Calculated properties

crystal  space group  case  theory  remark  H adsorption energy (HSE06+D4) [eV]
SrCaSi  Pnma  (100) surface, slab: large  the study of adsorption in HSE06+D4 (starting from r2SCAN's structures)  at this coverage  0.15
CdInSbTe  R3m  (11-20) surface  the study of adsorption in HSE06+D4 (starting from r2SCAN's structures)  -  0.71